bare CoSi2(111) slab whose topmost trilayer is Si–Co–Si, N atom (in C8H24N4Ta; bonded to 2 C and Ta, and to Si of the surface) of reacted Ta(NMe2)5 (split into C8H24N4Ta (on Co and Si) and C2H6N (on Si)), surface coverage 0.91 nm⁻² by r2SCAN on r2SCAN+rVV10 geometries (remark: other products may be lower) => Q_Bader of N (ground state) -1.48 e, N Bader charge (core-hole state, incl. hole charge) -1.31 e, adsorbate's uptake of Bader electrons in response to core ionisation (overstates the charge transfer) 0.57
Si, C–Au defect pair (CSi–AuSi), defect charge -1, point group C3v by HSE06 at r2SCAN's lattice => C–Si separation averaged over 3 neighbours of the defect's carbon atom (64-site supercell, single-k-point sampling) 1.932 angstrom
SiI4 adsorbed on the Si-terminated TiSi(210) surface (b < c < a) by RPBE//rev-vdW-DF2 (remark: the same calculation in rev-vdW-DF2 missed its lab check; an adsorbate has partly split; some starts fell apart, so it may be short-lived) => binding energy to the surface (negative if bound) -0.80 eV, E_f [HI(g)/SiH4(g)/H2(g) reference] -3.12 eV
(0001)-oriented α-Al2O3 with a hydroxylated surface (15.3 bridging OH sites/nm²), band of the O-H stretch of weakly hydrogen-bonded OH bonded to two Al (mixed with the O-H stretch of hydrogen-bonded OH bonded to two Al; one mode per cell) at the reacting site after the step O-H* + SiMe3Cl → O-SiMe3* + HCl, 1.4 nm² surface cell by HSE06-D3(BJ) (remark: the product may have lower forms) => avg. bond length (stretching bonds) 0.954 angstrom
O-site F dopant in amorphous InGaZnO (In/Ga/Zn = 1/3/2), n-type limit (EF at the CBM), chemical potentials set by ½F2 and ½O2, original first shell of the O site: Ga at 1.89 Å, Zn at 1.99, 1.99 and 2.00 Å by HSE06 (relaxed in HSE06) (remark: a learned potential made the glass; not checked against measurements; one site in one model; the ion has left its site, so it's more like an interstitial near a neutral vacancy; includes a lasting rearrangement of the glass) => energy of formation for charge state -1 0.71 eV
amorphous SiO2 film surface with an areal OH density of 4.1/nm², reaction O-H* + Hf(NMe2)4 → O-Hf(NMe2)3* + HNMe2 (Hf(NMe2)4 = tetrakis(dimethylamido)hafnium) at a full inhibitor layer of tris(dimethylamino)(methyl)silane (bound by SiMe(NMe2)3 + H* → SiC5H15N2* + C2H7N; 1.4 per nm²), less one molecule per cell,, cell footprint 1.45 nm², gas pressure set to 10 Pa by transition-state theory on r2SCAN+rVV10 (remark: not checked against measurements; an upper limit; one patch of a glass that a learned potential made; other bonds change too; the slab has a lower form; with estimated vibrations) => log10 of the site-normalised net rate (s⁻¹) at 150 °C, parallel reactions not considered 4.1, log10 of the site-normalised net rate (s⁻¹) at 250 °C, parallel reactions not considered 4.1, log10 of the site-normalised net rate (s⁻¹) at 350 °C, parallel reactions not considered 4.0
Ti5Si3 (P63/mcm), Si–vacancy pair on the Ti sublattice by GGA-PBEsol (remark: not checked against measurements) => binding energy Eb (positive means attraction) for Ti vacancy and Si on Ti's site 0.12 eV
ZnInGaO4 (R3m), Cr atom occupying a Zn lattice site (CrZn), ordered structure, charge state +2, 2 unpaired electrons, phonon-carrier scattering neglected, defect concentration 1×10²⁰ cm⁻³, directionally averaged by PBEsol (partly with r2SCAN force constants) + T-matrix and Boltzmann transport (remark: the same calculation in r2SCAN missed its lab check on dopants that give free carriers; leaves out scattering by the defect's spin or reorientation; the real, disordered material conducts heat much less well) => LTC at 300 K with the defect modelled solely by its mass difference ΔM 23.0 W/mK
amorphous Ru37Ta37N26 with one Ru atom replaced by Na, avg. over sites by RPBE on r2SCAN geometries (remark: not checked against measurements; a learned potential made the glass; only 2 sites gave a value) => formation energy of the substitutional atom, bulk Na and Ru references 2.20 eV
reaction RuCp2(g) + 9 O2(g) → Ru(s) + 8 CO2(g) + 2 CO(g) + 5 H2(g) by r2SCAN+rVV10//rev-vdW-DF2 (remark: this method missed its lab check, putting depositions too far uphill) => reaction energy (electronic) -33.34 eV, ΔG_rxn (200 °C, each gas at 1 bar) -37.00 eV, ΔG_rxn (300 °C, each gas at 1 bar) -37.61 eV, ΔG_rxn (400 °C, each gas at 1 bar) -38.25 eV
adsorbed indium cluster of 4 atoms on clean TiN(100), most stable cluster geometry obtained, surface reaction not included by RPBE (remark: the same calculation in r2SCAN+rVV10 missed its lab check; the program warned about an electronic state) => dissociation energy for loss of one atom as an isolated adatom 0.95 eV
gaseous Sc(NCO)3, name: tris(isocyanato)scandium by binary-encounter-Bethe (BEB) theory on Hartree-Fock orbitals with an ωB97M-V threshold (remark: not checked against measurements; Hartree-Fock's electronic state may differ from DFT's) => 100 eV total electron ionisation (EI) cross-section 14.7 Å², 200 eV total electron ionisation (EI) cross-section 12.6 Å², 500 eV total electron ionisation (EI) cross-section 7.90 Å², 1000 eV total electron ionisation (EI) cross-section 4.92 Å²
O-covered Mo(110) (0.50 ML, threefold sites, 2×1), surface Mo atom (bonded to 2 O and 10 Mo, and to O of the adsorbate; 1.1 Å below the adsorbate-free surface's top heavy atom; Mo-O 2.03 to 2.09 Å, Mo-Mo 2.67 to 3.15 Å, Mo-adsorbate O 2.27 Å) beside intact adsorbed hexafluoroacetylacetone (enol), surface coverage 0.89 nm⁻² by RPBE ΔSCF on r2SCAN+rVV10 geometries (remark: its lab check passed, but had no case like this; at best metastable, as a reacted form is lower) => Mo 3d5/2 core-level binding energy (CLBE, Fermi-level reference, aligned to one measured peak) 228.29 eV, Mo 3d5/2 CLS relative to the substrate component 0.40 eV
bare wz-ZnO(10-10), etch step *OH + *OH → *O + H2O(g) (H2O forming from OH and a neighbouring OH; once the site has reacted with 2 HCl), 1.34 nm² supercell by transition-state theory on RPBE//r2SCAN+rVV10 (remark: not checked against measurements; the initial surface may have a lower form; the products lie above the transition state) => decimal logarithm of the rate constant for surmounting the barrier (s⁻¹) at T = 25 °C -13.8, decimal logarithm of the rate constant for surmounting the barrier (s⁻¹) at T = 250 °C -2.1, decimal logarithm of the rate constant for surmounting the barrier (s⁻¹) at T = 600 °C 4.1
gas-phase dissociative electron attachment e⁻ + Sb(OEt)3 → Sb(OEt)2 + OEt⁻ by ωB97M-V//ωB97X-D3(BJ) (remark: not checked against measurements) => thermochemical threshold at 0 K 1.65 eV
AlN (wurtzite), In content 33.3% of cation sites, no applied stress, one quasirandom Al32In16N48 supercell, single-domain homogeneous reversal by way of the h-BN-type structure by r2SCAN+rVV10 (remark: not checked against measurements) => barrier height for polarization switching 346.7 meV per formula unit, ΔE between final and initial polarization states, E_final − E_initial, with dopants kept on their original sites -0.2 meV per formula unit, spontaneous polarisation along c, taken as half the switched charge 125.7 μC/cm2
the gas-phase ligand exchange Rh(CH2CHCH2)(CO)2 + SiH3N(CH3)2 → Rh(N(CH3)2)(CO)2 + SiH3CH2CHCH2 by ωB97X-D3(BJ) => Δ‡S at 298 K and 1 bar (singlet PES, referenced to separated reactants) -213.3 J/(mol K), ΔZPVE from the separated reactants to the singlet TS 9.4 kJ/mol
freestanding (110)-oriented nonpolar Pbcn HfO2 thin film with a thickness of 3 cation layers, indices defined for lattice constants 4.9, 5.7, 5.2 Å, nothing adsorbed by LDA on r2SCAN+rVV10 geometries (remark: not checked against measurements) => surface energy (mean of both faces) 1.61 J/m², energy with respect to the bulk monoclinic (P21/c) phase 839.4 meV per cation, ΔE_bulk of the parent phase relative to the m-phase (P21/c) 184.9 meV per cation, absolute vacuum-level difference between the two surfaces 0.00 eV
reaction of surface-bound MoO(NH)Cl3 with one hydrogen adatom that leaves MoO(NH)Cl2 and HCl adsorbed on the Mo/N-terminated (001) face of beta-phase Mo2N by harmonic transition-state theory on RPBE//rev-vdW-DF2 (remark: a much lower path may exist; only an estimate, as no saddle converged) => log10 of the site-normalized forward rate constant in s⁻¹ at unit coverages, 200 °C -4.6, log10 of the site-normalized forward rate constant in s⁻¹ at unit coverages, 300 °C -1.4, log10 of the site-normalized forward rate constant in s⁻¹ at unit coverages, 400 °C 0.9
Ruddlesden-Popper Sr3Zr2O7, (001) film at 0% biaxial strain, space group Cmc21, the ideal Ruddlesden-Popper cell's axes a ≤ b by DFT-LDA (remark: not checked against measurements) => site-averaged Zr polar displacement δa 0.020 angstrom, avg. Zr polar shift ∥ b 0.020 angstrom, average c-axis polar displacement of zirconium atoms 0.000 angstrom, ionic polarization calculated from formal charges 6.9 μC/cm2
benzaldehyde adsorbed on Si0.5Ge0.5(100)-(2×1), with one H on each dimer atom, coverage 0.82 per nm², reacted: C7H7O (with H from the surface, on Si) by ωB97M-V//r2SCAN+rVV10 (remark: not checked against measurements; one random arrangement of the alloy; other products may be lower) => reactive adsorption energy from the gas (negative if exothermic) -1.87 eV
Ni(Me-amd)2 adsorbed on Si-terminated NiSi2(111), Me-amd: N,N'-dimethylacetamidinate by optB88-vdW//rev-vdW-DF2 (remark: the same calculation in rev-vdW-DF2 missed its lab check) => binding energy to the surface (negative if bound) -4.10 eV, formation energy (reference phases: Ni(s), CH4(g), NH3(g), H2(g)) 6.11 eV
monoclinic P21/c HfO2 with 18.8% cation-site Sc doping and 4.69% of O sites vacant for charge compensation, 0 GPa, Hf26Sc6O61 quasirandom supercell, single configuration by HSE06 hybrid DFT (remark: not checked against measurements) => min(apc, bpc, cpc) 5.145 angstrom, median of the three pseudocubic lattice parameters 5.156 angstrom, longest cell edge in the pseudocubic setting 5.281 angstrom
a free-standing (110) film of 9 cation layers cut from cubic (fluorite, Fm-3m) CeO2, bare by r2SCAN on r2SCAN+rVV10 geometries (remark: not checked against measurements) => surface energy (mean of both faces) 1.22 J/m², energy relative to the bulk cubic (fluorite, Fm-3m) phase 352.1 meV per cation, absolute vacuum-level difference between the two surfaces 0.00 eV